[r2SCAN] Li3ScSe6U2 (space group No. 12): net magnetic moment = 0.50 μB/atom
[r2SCAN] RuSc3 (space group No. 63): bulk modulus = 74 GPa
[r2SCAN+rVV10] CsCrP2Se2S5 (space group C2): electron density of states mass = 8.6 m_e, effective density of conduction states at 300 K = 6.3e+20 per cm³, distance to the next conduction band of its spin = 0.00 eV, hole mass = 2.2 m_e, hole density of states mass = 3.7 m_e, effective density of valence states at 300 K = 1.8e+20 per cm³
[r2SCAN] AgAu12Mg3 (space group No. 123): permittivity at 633 nm (ε1) = -12, permittivity at 633 nm (ε2) = 5.1